transition-state theory on HSE06-D3(BJ)//r²SCAN+rVV10 run on 2×1-reconstructed Si(100) with both atoms of each dimer terminated by one H apiece, reaction Si-H* + HfCp(NMe2)3 → Si-NMe2* + HfH(C5H5)(NMe2)2 (HfCp(NMe2)3 = (cyclopentadienyl)tris(dimethylamido)hafnium), 1.18 nm² cell, gas at 10 Pa (remark: r2SCAN+rVV10 missed its lab check on sticking probabilities; a lower path may exist; with estimated vibrations) finished: log10 of the net rate per site in s⁻¹ at 150 °C, for this reaction in the absence of competing ones = -7.3, log10 of the net rate per site in s⁻¹ at 250 °C, for this reaction in the absence of competing ones = -6.4, log10 of the net rate per site in s⁻¹ at 350 °C, for this reaction in the absence of competing ones = -5.7, log10 of the net rate per site in s⁻¹ at 450 °C, for this reaction in the absence of competing ones = -5.2
transition-state theory on ωB97M-V//r²SCAN+rVV10 run on OH-terminated amorphous SiO2 (4.1 OH nm⁻²), reaction O-H* + Hf(OiPr)4 → O-Hf(OiPr)3* + iPrOH (Hf(OiPr)4 = tetraisopropoxohafnium) at a full inhibitor layer of (dimethylamino)trimethylsilane (bound by SiMe3(NMe2) + H* → SiC3H9* + C2H7N; 2.8 per nm²), 1.45 nm² cell, gas at 10 Pa (remark: not checked against measurements; one patch of a glass that a learned potential made; the slab has a lower form; with estimated vibrations) finished: log10 of the net rate per site in s⁻¹ at 150 °C, for this reaction in the absence of competing ones = -8.3, log10 of the net rate per site in s⁻¹ at 250 °C, for this reaction in the absence of competing ones = -8.0, log10 of the net rate per site in s⁻¹ at 350 °C, for this reaction in the absence of competing ones = -7.7
transition-state theory on HSE06-D3(BJ)//r²SCAN+rVV10 run on amorphous Si3N4 with surface densities of 4.3 NH2 and 4.3 NH per nm², reaction Ru(tmm)(CO)3 → Ru(tmm)(CO)2* + CO (Ru(tmm)(CO)3 = tricarbonyl(trimethylenemethane)ruthenium) at a full inhibitor layer of hexafluoroacetylacetone (enol) (bound by Hhfac + NH2* → C5HO2F6* + NH3; 1.7 per nm²), 1.16 nm² cell, gas at 10 Pa (remark: not checked against measurements; an unconfirmed saddle; its edge-sharing tetrahedra may be unusually reactive; one patch of a glass that a learned potential made; the slab has a lower form; with estimated vibrations) finished: log10 of the net rate per site in s⁻¹ at 150 °C, for this reaction in the absence of competing ones = -26.0, log10 of the net rate per site in s⁻¹ at 250 °C, for this reaction in the absence of competing ones = -21.1, log10 of the net rate per site in s⁻¹ at 350 °C, for this reaction in the absence of competing ones = -17.7
transition-state theory on optB88-vdW//r²SCAN+rVV10 run on OH-terminated amorphous HfO2 (6.7 OH nm⁻²), reaction O-H* + Hf(MeCp)2Me(OMe) → O-Hf(MeCp)2(OMe)* + CH4 (Hf(MeCp)2Me(OMe) = methoxo(methyl)bis(methylcyclopentadienyl)hafnium) at a full inhibitor layer of aniline (bound by aniline + OH* → C6H6N* + H2O; 4.2 per nm²), less one molecule per cell,, 1.19 nm² cell, gas at 10 Pa (remark: not checked against measurements; a surface atom is drawn up, over an unknown barrier; an unconfirmed saddle; one patch of a glass that a learned potential made; with estimated vibrations) finished: log10 of the net rate per site in s⁻¹ at 150 °C, for this reaction in the absence of competing ones = -18.8, log10 of the net rate per site in s⁻¹ at 250 °C, for this reaction in the absence of competing ones = -16.1, log10 of the net rate per site in s⁻¹ at 350 °C, for this reaction in the absence of competing ones = -14.3
transition-state theory on r²SCAN+rVV10 run on bare Mo(110) surface, reaction [C4H9S]* + Hf(NMe2)4 → NMe2* + [C4H9S]Hf(NMe2)3 (Hf(NMe2)4 = tetrakis(dimethylamido)hafnium) at a full inhibitor layer of butanethiol (bound by BuSH → C4H9S* + ½ H2; 5.9 per nm²), 1.54 nm² cell, gas at 10 Pa (remark: not checked against measurements; an inhibitor lifts off the surface, over an unknown barrier; from a constrained structure, not a true saddle; the final products' energy is unknown; with estimated vibrations) finished: log10 of the net rate per site in s⁻¹ at 150 °C, for this reaction in the absence of competing ones = -78.1, log10 of the net rate per site in s⁻¹ at 250 °C, for this reaction in the absence of competing ones = -64.4, log10 of the net rate per site in s⁻¹ at 350 °C, for this reaction in the absence of competing ones = -55.0
transition-state theory on r²SCAN+rVV10 run on bare W(110) surface, reaction HfCp2Cl2 → C10H9Cl2Hf* + H* (by C-H scission; HfCp2Cl2 = dichlorobis(cyclopentadienyl)hafnium) at a full inhibitor layer of bis(dimethylamino)dimethylsilane (bound by SiMe2(NMe2)2 → SiC4H12N* + C2H6N*; 1.3 per nm²), 1.48 nm² cell, gas at 10 Pa (remark: not checked against measurements; assumes that the H is carried off; the inhibitors move aside, over an unknown barrier; with estimated vibrations) finished: log10 of the net rate per site in s⁻¹ at 150 °C, for this reaction in the absence of competing ones = -12.1, log10 of the net rate per site in s⁻¹ at 250 °C, for this reaction in the absence of competing ones = -10.2, log10 of the net rate per site in s⁻¹ at 350 °C, for this reaction in the absence of competing ones = -8.8
transition-state theory on rev-vdW-DF2//r²SCAN+rVV10 run on OH-terminated amorphous Al2O3 (7.2 OH nm⁻²), reaction O-H* + MoO2Cl2 → O-MoO2Cl* + HCl at a full inhibitor layer of acetylacetone (enol) (bound by Hacac + OH* → C5H7O2* + H2O; 3.6 per nm²), less one molecule per cell,, 1.11 nm² cell, gas at 10 Pa (remark: not checked against measurements; from a constrained structure, not a true saddle; one patch of a glass that a learned potential made; the slab has a lower form; the top may be a constrained point on the way into the layer; with estimated vibrations) finished: log10 of the net rate per site in s⁻¹ at 250 °C, for this reaction in the absence of competing ones = -1.8, log10 of the net rate per site in s⁻¹ at 400 °C, for this reaction in the absence of competing ones = -1.5, log10 of the net rate per site in s⁻¹ at 550 °C, for this reaction in the absence of competing ones = -1.2
transition-state theory on optB88-vdW//r²SCAN+rVV10 run on bare TiN(100), reaction iPrOH → C3H7O* + H* (by C-H scission, on the surface's metal atoms; iPrOH = isopropanol), 1.16 nm² cell, gas at 10 Pa (remark: r2SCAN+rVV10 missed its lab check on sticking probabilities; assumes that the H is carried off; its electronic state is in doubt; with estimated vibrations) finished: log10 of the net rate per site in s⁻¹ at 150 °C, for this reaction in the absence of competing ones = -9.7, log10 of the net rate per site in s⁻¹ at 250 °C, for this reaction in the absence of competing ones = -7.8, log10 of the net rate per site in s⁻¹ at 350 °C, for this reaction in the absence of competing ones = -6.5, log10 of the net rate per site in s⁻¹ at 450 °C, for this reaction in the absence of competing ones = -5.5
transition-state theory on optB88-vdW//r²SCAN+rVV10 run on bare Cu(111), reaction SiH3(NiPr2) → SiH2(NiPr2)* + H* (SiH3(NiPr2) = (diisopropylamino)silane), 0.88 nm² cell, gas at 10 Pa (remark: r2SCAN+rVV10 missed its lab check on sticking probabilities; assumes that the H is carried off; no saddle was found) finished: log10 of the net rate per site in s⁻¹ at 150 °C, for this reaction in the absence of competing ones = 4.3, log10 of the net rate per site in s⁻¹ at 250 °C, for this reaction in the absence of competing ones = 4.3, log10 of the net rate per site in s⁻¹ at 350 °C, for this reaction in the absence of competing ones = 4.3, log10 of the net rate per site in s⁻¹ at 450 °C, for this reaction in the absence of competing ones = 4.2
transition-state theory on optB88-vdW//r²SCAN+rVV10 run on bare Ru(0001) surface, reaction [C2H5O]* + HfCl4 → Cl* + [C2H5O]HfCl3 at a full inhibitor layer of ethanol (bound by EtOH → C2H5O* + ½ H2; 5.7 per nm²), 1.57 nm² cell, gas at 10 Pa (remark: not checked against measurements; a lower path may exist; from a constrained structure, not a true saddle; the separated products may be too high; the top may be a constrained point on the way into the layer; with estimated vibrations) finished: log10 of the net rate per site in s⁻¹ at 150 °C, for this reaction in the absence of competing ones = 0.2, log10 of the net rate per site in s⁻¹ at 250 °C, for this reaction in the absence of competing ones = 0.3, log10 of the net rate per site in s⁻¹ at 350 °C, for this reaction in the absence of competing ones = 0.2
transition-state theory on HSE06-D3(BJ)//r²SCAN+rVV10 run on buckled-dimer p(2×2) phase of the clean (100) face of germanium, reaction SiH4 → SiH3* + H*, 1.28 nm² cell, gas at 10 Pa (remark: r2SCAN+rVV10 missed its lab check on sticking probabilities; a lower path may exist; the product can fall back, so it assumes a further step that takes 1 s) finished: log10 of the net rate per site in s⁻¹ at 150 °C, for this reaction in the absence of competing ones = -0.3, log10 of the net rate per site in s⁻¹ at 250 °C, for this reaction in the absence of competing ones = 0.1, log10 of the net rate per site in s⁻¹ at 350 °C, for this reaction in the absence of competing ones = 0.5, log10 of the net rate per site in s⁻¹ at 450 °C, for this reaction in the absence of competing ones = 0.3
transition-state theory on ωB97M-V//r²SCAN+rVV10 run on OH-terminated amorphous Ta2O5 (4.7 OH nm⁻²), reaction O-H* + Hf(NMe2)4 → O-Hf(NMe2)3* + HNMe2 (Hf(NMe2)4 = tetrakis(dimethylamido)hafnium) at a full inhibitor layer of (dimethylamino)trimethylsilane (bound by SiMe3(NMe2) + H* → SiC3H9* + C2H7N; 3.9 per nm²), 1.27 nm² cell, gas at 10 Pa (remark: not checked against measurements; from a constrained structure, not a true saddle; one patch of a glass that a learned potential made; the final products' energy is unknown; the slab has a lower form; with estimated vibrations) finished: log10 of the net rate per site in s⁻¹ at 150 °C, for this reaction in the absence of competing ones = -60.9, log10 of the net rate per site in s⁻¹ at 250 °C, for this reaction in the absence of competing ones = -50.5, log10 of the net rate per site in s⁻¹ at 350 °C, for this reaction in the absence of competing ones = -43.5
transition-state theory on HSE06-D3(BJ)//r²SCAN+rVV10 run on OH-terminated amorphous TiO2 (4.1 OH nm⁻²), reaction O-H* + MoO2Cl2 → O-MoO2Cl* + HCl at a full inhibitor layer of butanethiol (bound by BuSH + OH* → C4H9S* + H2O; 2.7 per nm²), 1.46 nm² cell, gas at 10 Pa (remark: not checked against measurements; an unconfirmed saddle; one patch of a glass that a learned potential made; other bonds change too; the separated products may be too high; with estimated vibrations) finished: log10 of the net rate per site in s⁻¹ at 250 °C, for this reaction in the absence of competing ones = 4.2, log10 of the net rate per site in s⁻¹ at 400 °C, for this reaction in the absence of competing ones = 4.1, log10 of the net rate per site in s⁻¹ at 550 °C, for this reaction in the absence of competing ones = 3.8